Mn2GeBr6 in P-31m
functional: vdW-DF-C09
maximum local spin moment: 4.610 μ_B